Simulation summary

Calculations on Ca2La4Sn2PN (I4/mmm) with HSE yield a density of states within about 0.2 eV of the Fermi level of 0.435 states/eV per atom.

With r2SCANh, we obtain for tin(II) sulfide (#36) a theoretical band gap of 1.51 eV. In experiments on SnS (orthorhombic distorted rocksalt), the band gap is 1.1 eV.

Calculations on BaIn2O4 (P21/m) with HISS+SOC (remark: doubtful) yield a hole mass (harmonic mean over directions) of 1.394 m_e.

With r2SCAN+D3(BJ)-ATM, we obtain for lithia (#136) (under biaxial strain of -2.4% in the (110) plane) a theoretical smallest direct gap of 4.142 eV.

Calculations on Cs2NaLiMn2Te4 (#21) with PBEsol+U (remark: not the ground state) yield a mean electron mass of 0.18 m_e.

Calculations on Ta2NbAsSb2 (#38) with HSE yield a theoretical band gap of 0.00 eV.

With HSE, we obtain for Ba5Se4Te (#71) a bulk modulus of 36 GPa.

With r2SCAN-L, we obtain for ZrTiTa2Nb4Ge4 (#107) a theoretical band gap of 0.00 eV.